Calculated properties

Calculations on Al grain-boundary diffusion in the (10-12)[1-210] symmetric tilt GB of HCP Ru with r²SCAN (remark: this method missed its lab check; may depend on the cell's width) yield an activation energy in the easiest direction minus the bulk value of -1.16 eV and a lowest grain-boundary diffusion activation energy relative to bulk, including the segregation energy of -1.75 eV. Calculations on chlorine diffusion along the Σ=5 (001) twist boundary of face-centred cubic Cu with RPBE (remark: the same calculation in r2SCAN missed its lab check; may depend on the cell's width) yield an activation energy in the easiest direction minus the bulk value of -0.44 eV and a lowest grain-boundary diffusion activation energy relative to bulk, including the segregation energy of -1.26 eV. Calculations on Si diffusion along the coincidence interface of Cu(111) with Si-terminated 3C-SiC(111) (matched at 13:9 surface cells, rotated by 13.9°, SiC strained by -1.4% and -1.4%) with RPBE (remark: the same calculation in r2SCAN missed its lab check; an idealized interface; may depend on the cell's width) yield an activation energy in the easiest direction minus the bulk value of 0.21 eV and a lowest grain-boundary diffusion activation energy relative to bulk, including the segregation energy of -0.13 eV. Calculations on Cl transport along the coincidence interface of Cu(111) with SiO2(0001) (α-quartz, O-terminated) (lattices matched 4:1 by surface cells, in-plane rotation 0°, SiO2 lattice strained to fit by 2.8% and 2.8%) with RPBE (remark: the same calculation in r2SCAN missed its lab check; an idealized interface; may depend on the cell's width) yield an activation energy in the easiest direction minus the bulk value of 0.24 eV and a lowest grain-boundary diffusion activation energy relative to bulk, including the segregation energy of -1.78 eV. With PBEsol, we obtain for O diffusion along the Σ5 (001) twist grain boundary in bcc Mo (remark: the same calculation in r2SCAN missed its lab check; the path in the bulk is nearly flat, and its top is unsure) an activation energy in the easiest direction minus the bulk value of 0.95 eV and a lowest grain-boundary diffusion activation energy relative to bulk, including the segregation energy of -1.63 eV. Calculations on Zr diffusion along the coincidence interface of Cu(001) with TiN(001) (lattices matched 13:9 by surface cells, in-plane rotation 33.7°, TiN lattice strained to fit by 1.5% and 1.5%) with RPBE (remark: the same calculation in r2SCAN missed its lab check; an idealized interface; may depend on the cell's width) yield an activation energy in the easiest direction minus the bulk value of 0.22 eV and a lowest grain-boundary diffusion activation energy relative to bulk, including the segregation energy of -1.11 eV. Calculations on Si self-diffusion along the Σ3 (112)[1-10] symmetric tilt grain boundary in diamond-cubic Si (charge 0) with HSE06 (remark: not checked against measurements; not relaxed in its magnetic state) yield an activation energy in the easiest direction minus the bulk value of -1.55 eV. With PBEsol, we obtain for Cl diffusion along the coherent interface of Ir(111) with Ru(0001) (matched at 1:1 surface cells, rotated by 0°, Ru strained by 0.5% and 0.5%) (remark: the same calculation in r2SCAN missed its lab check; an idealized interface; the defect probably lies lower away from the interface) an activation energy in the easiest direction minus the bulk value of 0.49 eV and a lowest grain-boundary diffusion activation energy relative to bulk, including the segregation energy of -0.18 eV.